Within HSE06 hybrid DFT, delafossite silver aluminum oxide(011̄5) surface (No. 166) (terminated by a half layer of Ag, with O beneath, from the bulk band edges) is found to have an electron affinity of 2.36 eV.